{"compound": "MnCo4Ni4", "system": "(100) slab, thickness: approx. 11 Å, indexing: ordered cell, substitution: Pd for outermost Ni", "method": "DFT (PBEsol)", "nearest-neighbor distance averaged over all atoms [Å]": 2.395, "height difference Δz between the highest and lowest atoms [Å]": 10.28, "nearest-neighbour distance from a substitution site to the rest of the slab [Å]": 2.418}
{"compound": "orthorhombic GeO2", "space_group": "Ima2", "method": "vdW-DF3-opt1", "theoretical widest gap in the density of states around EF [eV]": 3.614, "theoretical gap between the highest occupied and lowest unoccupied levels [eV]": 3.614, "lab value": "GeO2 (rutile, P42/mnm): band gap 4.6 eV"}
{"compound": "pyrite-type SnO2", "system": "Mo incorporated on the Sn sublattice, x_Mo = 25%", "method": "r2SCAN+SOC", "total magnetization of the cell [μB]": 1.996, "maximum local spin moment [μB]": 1.707, "magnitude of the largest atomic orbital magnetic moment [μB]": 0.147}
{"compound": "monoclinic Ge2PtSe2Te2", "space_group": "C2/m", "method": "DFT (LDA)", "remark": "doubtful: it relaxed to a cell whose proportions differ from the given one's by over 8%", "formation energy per atom [eV/atom]": -0.26}
{"compound": "trigonal Ta2W3Mo4", "space_group": "P-3m1", "system": "Hf incorporated on the Mo sublattice (next to 1 Mo, 3 Ta and 4 W), 1 of 16 replaced", "method": "PET-OMat-S (machine-learned potential)", "substitution energy [eV]": 0.49}
{"compound": "LaZrCu", "space_group": "Cmcm", "method": "MACE-MPA-0 (machine-learned potential)", "average volume per atom [A^3/atom]": 23.8}
{"compound": "trigonal ScHf3Zn8", "space_group": "P3m1", "system": "neutral Zn vacancy (site 4 of 4), periodic cell with 36 atoms", "method": "DFT (r2SCAN)", "avg. 1NN radial relaxation around the defect (+ outward, − inward) [Å]": -0.016, "maximum change in position of a host atom [Å]": 0.122}
{"compound": "orthorhombic Ti4BN2", "space_group": "Cmcm", "system": "C incorporated on the B sublattice, 1 of 6 replaced", "method": "DFT (PBEsol)", "density of electronic states g(E) within roughly 0.4 eV on either side of the Fermi level [states/eV per atom]": 0.459}
{"compound": "Cr4TiSe8", "space_group": "P-3m1", "system": "Bi substituting for Se (4-fold site), 1 in 16", "method": "PBEsol+DMFT", "largest paramagnetic-state d-shell local moment at long times [μB]": 3.352, "largest equal-time local magnetic moment of any d shell [μB]": 3.588}
{"compound": "orthorhombic Ta4Cr3", "space_group": "Cmmm", "system": "W incorporated on the Ta sublattice (15-fold site), 1 of 16 replaced", "method": "hybrid DFT (HSE06)", "density of electronic states g(E) within roughly 0.4 eV on either side of the Fermi level [states/eV per atom]": 0.571}
{"compound": "Hf3Nb3CoSb2", "space_group": "P-62m", "method": "optB88-vdW", "average volume per atom [A^3/atom]": 19.5}
{"compound": "tetragonal CsSrCl3", "method": "BLYP", "average volume per atom [A^3/atom]": 38.3}
{"compound": "tetragonal Fe2GaSi", "space_group": "P4/mmm", "system": "As incorporated on the Si sublattice, 1 of 8 replaced", "method": "r2SCAN+rVV10", "remark": "doubtful", "density of electronic states g(E) within roughly 0.4 eV on either side of the Fermi level [states/eV per atom]": 0.726, "total magnetization of the cell [μB]": 0.000, "maximum local spin moment [μB]": 0.000}
{"compound": "orthorhombic Mg4La2NiAu", "space_group": "Amm2", "method": "MS1", "density of electronic states g(E) within roughly 0.2 eV on either side of the Fermi level [states/eV per atom]": 0.554}
{"compound": "ScNi2Zn", "space_group": "P4/mmm", "system": "(110) surface, 4.4 Å film", "method": "hybrid DFT (HSE06)", "theoretical band-gap energy [eV]": 0.00}
{"compound": "4Hc-TaSe2", "system": "Sn incorporated on the Se sublattice (site 1 of 4), 1 of 24 replaced", "method": "r2SCAN+D3(BJ)", "density of electronic states g(E) within roughly 0.4 eV on either side of the Fermi level [states/eV per atom]": 0.568}
{"compound": "orthorhombic LaY3As4", "space_group": "Cmmm", "system": "neutral As vacancy (next to 2 La and 4 Y), periodic cell with 48 atoms", "method": "DFT (r2SCAN)", "avg. 1NN radial relaxation around the defect (+ outward, − inward) [Å]": 0.062, "maximum change in position of a host atom [Å]": 0.106}
{"compound": "Zn4SSe3", "space_group": "Cm", "system": "neutral Zn vacancy (site 2 of 4), 32-atom cell, from the pure elements", "method": "PET-OMAD-S (machine-learned potential)", "energy of formation [eV]": 3.31}
{"compound": "hexagonal Ca3PdGa3Ge2", "space_group": "P-62m", "system": "(10-10) facet, 17.9 Å slab", "method": "MACE-MPA-0 (machine-learned potential)", "specific surface energy [J/m²]": 0.81}
{"compound": "trigonal LaScPd2Ga2", "space_group": "P-3m1", "system": "(10-10) facet, 15.4 Å slab", "method": "BLYP", "density of electronic states g(E) within roughly 0.2 eV on either side of the Fermi level [states/eV per atom]": 0.844}
{"compound": "Hg5ZnTe6", "space_group": "P3m1", "system": "Ag substituting for Hg (site 3 of 5), 1 in 15", "method": "r2SCAN+SOC", "substitution energy [eV]": 0.43}
{"compound": "monoclinic Sr9LaPd4In2", "space_group": "C2/m", "system": "dopants on mutually distant sites", "method": "hybrid DFT (HSE06)", "remark": "doubtful: it includes the strain energy of another functional's geometry", "pair interaction energy (negative = attractive) [eV]": 0.074}
{"compound": "trigonal Mn2Ga2Ge", "space_group": "P-3m1", "system": "(10-10) facet, 3.5 Å slab", "method": "hybrid DFT (HSE06)", "theoretical band-gap energy [eV]": 0.00}
{"compound": "hexagonal CaVB4", "space_group": "P6/mmm", "system": "Nb incorporated on the vanadium sublattice, 1 of 4 replaced", "method": "TPSS", "density of electronic states g(E) within roughly 0.4 eV on either side of the Fermi level [states/eV per atom]": 0.321}
{"compound": "tetragonal GeSc2Te4", "space_group": "I-4m2", "method": "DFT (r2SCAN)", "average volume per atom [A^3/atom]": 29.2}
{"compound": "tetragonal Ta5Mo3", "space_group": "P4/mmm", "system": "(110) facet, 4.5 Å slab", "method": "DFT (r2SCAN)", "density of electronic states g(E) within roughly 0.2 eV on either side of the Fermi level [states/eV per atom]": 1.075}
{"compound": "orthorhombic Zr4PtGa3", "space_group": "Pmm2", "system": "Pd incorporated on the Pt sublattice, 1 of 4 replaced", "method": "BEEF-vdW", "density of electronic states g(E) within roughly 0.4 eV on either side of the Fermi level [states/eV per atom]": 0.801}
{"compound": "A15 V3Ge", "system": "Cr incorporated on the Ge sublattice, x_Cr = 25%", "method": "OFR2", "density of electronic states g(E) within roughly 0.4 eV on either side of the Fermi level [states/eV per atom]": 1.062}
{"compound": "YTaGe", "space_group": "I4/mmm", "system": "Hf substituting for Ta, 1 in 10", "method": "hybrid DFT (HSE06)", "substitution energy [eV]": -0.07}
{"compound": "tetragonal ordered Ba2.5Sr0.5Mg2", "space_group": "P4/mmm", "system": "Sn incorporated on the Mg sublattice (site 1 of 2), 1 of 16 replaced", "method": "vdW-DF3-opt1", "density of electronic states g(E) within roughly 0.4 eV on either side of the Fermi level [states/eV per atom]": 1.095}
{"compound": "CaNbRh2", "system": "(110) slab, ~9 Å thick, indexed on the ordered crystal's axes", "method": "DFT (PBEsol)", "lattice constant a [Å]": 4.437, "b-axis lattice constant [Å]": 7.249, "nearest-neighbor distance averaged over all atoms [Å]": 2.689, "height difference Δz between the highest and lowest atoms [Å]": 7.686}
{"compound": "YSc6N7", "space_group": "Immm", "system": "neutral Sc vacancy (site 1 of 3), 28-atom cell", "method": "DFT (PBEsol)", "density of electronic states g(E) within roughly 0.4 eV on either side of the Fermi level [states/eV per atom]": 0.380}